Simulation summary

formula & space group & method & interband ε2 (0.5 eV) & interband ε2 (0.75 eV) & interband ε2 (1 eV) & interband ε2 (1.25 eV) & interband ε2 (1.5 eV) & interband ε2 (2 eV) \\
\hline
GaAg5Pd6 & Immm & r²SCAN & 47 & 24 & 23 & 25 & 24 & 17 \\
PbSn2Se3 & P-3m1 & r2SCAN+rVV10 & 9.4 & 9.8 & 12 & 17 & 21 & 37 \\